| Crystal | System | Method | Remark | Tensile (+) or compressive (−) surface stress along the cell's 5.08 Å axis [N/m] | Surface stress ⊥ 5.08 Å cell edge (+ tensile, − compressive) [N/m] | Absolute in-plane shear surface stress parallel to the 5.08 Å cell edge [N/m] |
|---|---|---|---|---|---|---|
| a free-standing (110) film of 6 cation layers cut from tetragonal (P42/nmc) ZrO2 | indexed on a 3.6 × 3.6 × 5.2 Å cell, with 2 H2O taken up on each face per 26 Å² cell | r²SCAN+rVV10 | not checked against measurements | -0.72 | 0.23 | 0.01 |